DFT results

beta-GeTe
functional: r2SCAN+rVV10
density: 6.33 g/cm³
cohesive energy: 3.30 eV/atom
experimental value: density 6.14 g/cm³ (halite); GeTe (R3m): cohesive energy 589 kJ/mol (heats of formation)